1. bare Si(100), with buckled dimers (p(2×2)) versus amorphous Si3N4 with 4.3 NH2 and 4.3 NH per nm², initial uptake of PCl3 with no inhibitor, precursor at 10 Pa: transition-state theory on r2SCAN+rVV10 (no better than guessing on published processes) (remark: this method missed its lab check on sticking probabilities; first steps on ideal surfaces, not a film's selectivity; one patch of a glass that a learned potential made; the slab has a lower form; this approach missed its lab check on selectivity; uptake on bare Si may be too high) log10 S at 400 °C (S being the uptake rate on bare Si divided by that on Si3N4) 1.4, log10 S at 500 °C (S being the uptake rate on bare Si divided by that on Si3N4) 1.8, log10 S at 600 °C (S being the uptake rate on bare Si divided by that on Si3N4) 2.0